příbramite (CuSbSe2) in Pnma, +2.4% biaxial strain in the (010) plane, other dimensions held / PET-MAD-S 1.6 (machine-learned potential) / energy relative to the unstrained cell: 6.636 meV/atom / mean in-plane stress, positive in tension: 1.708 GPa
TiW₃ in P2/m, #10, uniaxial strain ε = +0.75% along [001] / PET-MAD-S 1.6 (machine-learned potential) / energy relative to the unstrained cell: 0.669 meV/atom / uniaxial stress, positive in tension: 1.812 GPa
ordered MoS₀.₇₅SeTe₀.₂₅ in Pm, #6, uniaxial strain ε = -0.5% along [010] / GFN1-xTB (tight binding) (remark: doubtful: it relaxed to a cell whose proportions differ from the given one's by over 8%) / energy relative to the unstrained cell: 0.208 meV/atom / uniaxial stress, positive in tension: -0.678 GPa
PbSiGe₂ in Pmm2, #25, under +2.25% shear between [100] and [001] / MACE-MPA-0 (machine-learned potential) / energy relative to the unstrained cell: 1.082 meV/atom / shear stress: 0.581 GPa
scandium orthoaluminate in C2/m, #12, uniaxial strain ε = -1% along [010] / MACE-MPA-0 (machine-learned potential) / energy relative to the unstrained cell: 0.959 meV/atom / uniaxial stress, positive in tension: -2.907 GPa
ordered Ge₀.₅Si₀.₅O₂ in Cmmm, #65, uniaxial strain ε = +2% along [100] / MACE-MPA-0+D3(BJ) (machine-learned potential) / energy relative to the unstrained cell: 4.921 meV/atom / uniaxial stress, positive in tension: 8.896 GPa
indium orthotantalate in Cmmm, #65, (100) biaxial strain, ε = -1% / DFT (PBE) / energy relative to the unstrained cell: 3.561 meV/atom / mean in-plane stress, positive in tension: -4.210 GPa
Tl₆VNbO₈ in Amm2, #38, (001) biaxial strain, ε = +0.8% / DFT (PBE) / energy relative to the unstrained cell: 0.184 meV/atom / mean in-plane stress, positive in tension: 0.252 GPa
ordered InGa₀.₅Al₀.₅O₃ in P6̄m2, #187, [112̄0] axis strained by +3%, remaining dimensions unchanged / DFT-LDA (remark: doubtful) / energy relative to the unstrained cell: 8.953 meV/atom
Fe₆Co in C2/m, #12, (001) biaxial strain, ε = -0.8% / PET-OMat-S (machine-learned potential) / energy relative to the unstrained cell: 1.435 meV/atom / mean in-plane stress, positive in tension: -2.535 GPa
LaB₂C₂ in P4/mbm, #127, uniaxial strain ε = +1% along [110] / PET-OMAD-S (machine-learned potential) / energy relative to the unstrained cell: 1.766 meV/atom / uniaxial stress, positive in tension: 4.703 GPa
Na2Cu4S3 in C2/m, +2.4% biaxial strain in the (010) plane, other dimensions held / r2SCAN meta-GGA / energy relative to the unstrained cell: 6.948 meV/atom / mean in-plane stress, positive in tension: 2.618 GPa
ordered InSb₀.₂₅As₀.₇₅ in P3m1, #156, (0001) biaxial strain, ε = +1.6% / SevenNet-l3i5 (machine-learned potential) / energy relative to the unstrained cell: 3.863 meV/atom / mean in-plane stress, positive in tension: 1.218 GPa
PdPt₃Ge₄ in Pm, #6, (010) biaxial strain, ε = +1.5% / PET-OMAD-S (machine-learned potential) / energy relative to the unstrained cell: 3.163 meV/atom / mean in-plane stress, positive in tension: 2.098 GPa
tetragonal BaTiO3 in P4mm, -3% uniaxial strain along [001] / rigid-ion Morse (force field) (remark: doubtful) / energy relative to the unstrained cell: 5.209 meV/atom / uniaxial stress, positive in tension: -4.457 GPa
Na2Ni2CS in P4mm, +2% biaxial strain in the (001) plane, other dimensions held / PET-MAD-S 1.6 (machine-learned potential) (remark: doubtful: a control may not isolate what it is meant to, or may not be quite as described) / energy relative to the unstrained cell: 5.657 meV/atom / mean in-plane stress, positive in tension: 2.356 GPa
2H-carborundum in P6₃mc, #186, (101̄0) biaxial strain, ε = +1.5% / CHGNet 0.3.0 (machine-learned potential) / energy relative to the unstrained cell: 4.236 meV/atom / mean in-plane stress, positive in tension: 4.594 GPa
BaSrTi2O6 in P4/mmm, +2.4% biaxial strain in the (100) plane / CHGNet 0.3.0 (machine-learned potential) / energy relative to the unstrained cell: 12.08 meV/atom / mean in-plane stress, positive in tension: 6.201 GPa
AuGaSSe in Cm, #8, (001) biaxial strain, ε = +1% / r2SCAN+D3(BJ) / energy relative to the unstrained cell: 1.673 meV/atom / mean in-plane stress, positive in tension: 1.242 GPa
SnGe₃Si₈ in P3m1, #156, (0001) biaxial strain, ε = +2.4% / DFT (PBEsol) / energy relative to the unstrained cell: 13.44 meV/atom / mean in-plane stress, positive in tension: 4.055 GPa
europium digermanide in P6/mmm, #191, (0001) biaxial strain, ε = +3% / PET-OMat-S (machine-learned potential) / energy relative to the unstrained cell: 14.75 meV/atom / mean in-plane stress, positive in tension: 3.271 GPa
BC₂N in P222₁, #17, (010) biaxial strain, ε = -2.4% / rev-vdW-DF2 (remark: doubtful: it includes the strain energy of another functional's geometry) / energy relative to the unstrained cell: 30.31 meV/atom
Ta3Nb2VN6 in Pm, -3% biaxial strain in the (100) plane / PET-OMat-S (machine-learned potential) / energy relative to the unstrained cell: 42.36 meV/atom / mean in-plane stress, positive in tension: -22.41 GPa
potassium zinc trifluoride fluoroperovskite, uniaxial strain ε = -1.6% along [001] / DFT (PBE) / energy relative to the unstrained cell: 1.019 meV/atom / uniaxial stress, positive in tension: -1.526 GPa
lead monotelluride in P6₃/mmc, #194, (0001) biaxial strain, ε = -4.5% / CHGNet 0.3.0 (machine-learned potential) / energy relative to the unstrained cell: 16.24 meV/atom / mean in-plane stress, positive in tension: -1.619 GPa
HfZrO4 in Pmmn, -0.75% biaxial strain in the (001) plane / r2SCAN meta-GGA / energy relative to the unstrained cell: 2.588 meV/atom / mean in-plane stress, positive in tension: -4.653 GPa
boron monophosphide in P6̄m2, #187, (0001) biaxial strain, ε = +1% / rev-vdW-DF2 / energy relative to the unstrained cell: 4.905 meV/atom / mean in-plane stress, positive in tension: 4.889 GPa
epsilon-indium(II) selenide, (0001) biaxial strain, ε = -1.5% / DFT-LDA / energy relative to the unstrained cell: 3.359 meV/atom / mean in-plane stress, positive in tension: -1.304 GPa
GaAl₂N₃ in P3̄m1, #164, +2.4% equibiaxial strain in (0001), other strain components zero / SevenNet-l3i5 (machine-learned potential) / energy relative to the unstrained cell: 20.32 meV/atom / mean in-plane stress, positive in tension: 14.44 GPa
Be12Pt in I4/mmm, +2.25% uniaxial strain along [001], other dimensions held / CHGNet 0.3.0 (machine-learned potential) / energy relative to the unstrained cell: 2.264 meV/atom / uniaxial stress, positive in tension: 3.474 GPa
PtAu in P4/mmm, #123, (110) biaxial strain, ε = +1% / EAM (force field) / energy relative to the unstrained cell: 1.974 meV/atom / mean in-plane stress, positive in tension: 1.321 GPa
RuCo2Si6 in P-3m1, +2% biaxial strain in the (11-20) plane, other dimensions held / r2SCAN meta-GGA (remark: doubtful) / energy relative to the unstrained cell: 13.73 meV/atom